Calculated properties

According to r2SCAN, BaCaZn2Sn2 in P-3m1 has a calculated band gap with SOC of 0.00 eV.

At the HSE06 level, SrNiAuP in P4/nmm shows a calculated band gap with SOC of 0.00 eV.

According to r2SCAN, IrLa2Pt3Sn4 in No. 115 has a calculated band gap with SOC of 0.00 eV.

At the r2SCAN level, Al5HfRh in No. 123 shows a calculated band gap with SOC of 0.00 eV.

According to HSE06, LaTe6Y in No. 38 has a calculated band gap with SOC of 0.00 eV.

At the r2SCAN level, AuNiZn6 in No. 12 shows a calculated band gap with SOC of 0.00 eV.

At the HSE06 level, CuLaSn in No. 216 shows a calculated band gap with SOC of 0.00 eV.

At the r2SCAN level, Cu4Si4Ta5 in No. 87 shows a calculated band gap with SOC of 0.00 eV.